wurtzite AlN (P63mc), vacancy of N, charge -2, spin 1/2, about Cs symmetry, nucleus: Al with 3 N at 1.93 to 1.96 Å, 2.74 Å from the atom with the most spin by PBEsol on HSE06 geometries => aluminum-27 nuclear quadrupole coupling eQV_zz/h -7.93 MHz, atomic spin population (Voronoi partitioning) 0.062 electrons
alpha-alumina (R-3c, #167), N at the O position neighboring a missing O atom, charge 0, spin 1/2, about C1 symmetry, nucleus: Al with 5 O at 1.87 to 2.04 Å and 1 N at 1.88 Å, 5.76 Å from the atom with the most spin by PBEsol on HSE06 geometries => aluminum-27 nuclear quadrupole coupling eQV_zz/h -6.77 MHz, atomic spin population (Voronoi partitioning) 0.009 electrons